NiPd$_2$Te$_6$ [P$\bar{3}$1m, No. 162] | r2SCAN+rVV10 | shear modulus μ: 27.3 GPa | Young modulus: 71.1 GPa | ν: 0.30 | ρ$_{calc}$: 8.00 g/cm3 | B: 56.3 GPa | A^U: 1.2
Cr3Se4 [P-3m1] | HSE06 | calculated band-gap energy: 0.00 eV